DFT results

bare amorphous Al2O3, surface Al atom (bonded to 3 O, and to O of the adsorbate; 0.6 Å below the adsorbate-free surface's top heavy atom) beside reacted H2O (split into OH (on Al) and H (on O)), coverage 0.90 per nm²
functional: HSE06 ΔSCF on r²SCAN+rVV10 geometries
remark: one small patch, and a learned potential made the glass; other products may be lower
Al 2p3/2 CLS relative to the substrate component: 0.16 eV